Calculated properties

VN (100)–1L PbI₂ interface | r²SCAN+rVV10 with HSE06 band edges (remark: this method failed a lab check: a barrier's change between two contacts, against spectra) | electron barrier height -0.439 eV
Al₃CrTi₄ (No. 123) | DFT-r2SCAN | mean spins by Hirshfeld partitioning (Cr) 0.83 μB
BiCsF₆Rb (No. 163) | DFT-r2SCAN | calculated lowest direct bandgap 0.68 eV | calculated band gap including spin-orbit coupling 0.67 eV
CaLa3Ir2 (Ibam) | DFT-r2SCAN | main component Vzz of the EFG tensor at Ir 8.58 ×10²¹ V/m² | EFG asymmetry parameter η at the Ir site 0.47
Na₃Au(S₂O₃)₂·2H₂O (No. 14) | DFT-r2SCAN | main component Vzz of the EFG tensor at Au -55.5 ×10²¹ V/m² | EFG asymmetry parameter η at the Au site 0.18 | magnitude of CQ(Au) 734 MHz | maximum gold nuclear quadrupole resonance (NQR) frequency 369 MHz
BiO₄Sc (No. 65), Zr_Sc, reservoirs: phases into which the host would decompose | r²SCAN with HSE06 band edges (remark: further charges may be stable) | formation energy (charge 0, Fermi level at VBM) 0.26 eV
magnesium selenate (No. 62), v_O, 4c site (0.12, 0.25, 0.79) | r²SCAN with HSE06 band edges (remark: further charges may be stable) | zero-phonon line (ZPL) for electron capture at q = +1 4.04 eV | Franck–Condon shift for electron capture at charge +1 1.06 eV | average vibrational quantum for electron capture by a centre of charge +1 68 meV | Huang–Rhys factor S (lower bound, electron capture, q = +1) 15.6 | classical barrier for nonradiative electron capture in the +1 charge state 2.11 eV | luminescence band maximum for radiative capture of an electron by the defect with charge +1 2.99 eV
CoGeMn₂ (No. 44) | r²SCAN + spin-orbit coupling | magnetocrystalline anisotropy constant 0.27 MJ/m³ | magnetic anisotropy energy (MAE) 0.030 meV per magnetic atom
P₃ScSr₃ (No. 14), Sc_Sr, Wyckoff position 4e (0.31, 0.74, 0.79), at the chemical potential limit most favorable to the defect | r²SCAN+rVV10 with HSE06 band edges (remark: further charges may be stable) | formation energy (charge -1, Fermi level at VBM) 3.40 eV
PtSr₃Zn₂ (No. 62) | DFT-r2SCAN | main component Vzz of the EFG tensor at Pt 14.5 ×10²¹ V/m² | EFG asymmetry parameter η at the Pt site 0.21
Cl₆HgPt (No. 15) | r²SCAN+rVV10 | main component Vzz of the EFG tensor at Hg -14.2 ×10²¹ V/m² | EFG asymmetry parameter η at the Hg site 0.63 | magnitude of CQ(Hg) 133 MHz | maximum mercury nuclear quadrupole resonance (NQR) frequency 70.9 MHz
Ba2TiSi2O8 (P4bm), neutral Si vacancy, Si-rich | DFT-r2SCAN | unrelaxed E_form 15.64 eV | change in net magnetic moment 2 Bohr magnetons
strontium metaborate (No. 60), Cl_O, 8d site (0.09, 0.24, 0.59), growth conditions most favorable to the defect | r²SCAN with HSE06 band edges | formation energy (charge +1, Fermi level at VBM) -0.76 eV
Cu4Au2Al (I4/mmm) | DFT-r2SCAN | main component Vzz of the EFG tensor at Au 17.7 ×10²¹ V/m² | EFG asymmetry parameter η at the Au site 0.34
CdZnTe₂ (001) (P4̄m2) [zincblende (100)] grown on InAs (100) (F4̄3m), fit 3 | r²SCAN+rVV10 with dielectric-dependent hybrid r²SCAN band edges (remark: not checked against measurements) | valence band offset Ev(film) − Ev(substrate) -0.04 eV
alpha-quartz beryllium fluoride, 300 K | DFT-r2SCAN | frequency below which phonons contribute 50% of κL in 100 nm grains 98 1/cm
argutite (germanium dioxide), Si_Ge, in the growth limit that most favours this defect | r²SCAN with HSE06 band edges | energy of defect formation with the Fermi level at the gap centre 0.69 eV
monazite-type bismuth phosphate, N_O, Wyckoff position 4e (0.35, 0.6, 0.04), at the chemical potential limit most favorable to the defect | r²SCAN with HSE06 band edges | formation energy (charge +2, Fermi level at VBM) -0.16 eV
InScSe₂ (No. 166), free carriers (electrons) | HSE06 + spin-orbit coupling | Seebeck coefficient (1e+18 cm⁻³ doping, 600 K) -145 μV/K
Ti3Pt4Si4 (Immm) | DFT-r2SCAN | main component Vzz of the EFG tensor at Pt -9.46 ×10²¹ V/m² | EFG asymmetry parameter η at the Pt site 0.31
CoAu8 (I4/mmm) | DFT-r2SCAN | mean net atomic charge of Co from Bader analysis 0.66 e | mean net atomic charge of Au from Bader analysis -0.08 e
Pd7PtAg4 (P-1) | DFT-r2SCAN | main component Vzz of the EFG tensor at Pt -6.49 ×10²¹ V/m² | EFG asymmetry parameter η at the Pt site 0.19
Ca₂Ga₃PdZn₄ (No. 115) | DFT-r2SCAN | elastic tensor component C44 11.9 GPa
InPO₄ (011) (Cmcm)/RbI (100) (Fm3̄m) stack | r²SCAN+rVV10 | work of interfacial separation 0.43 J m⁻²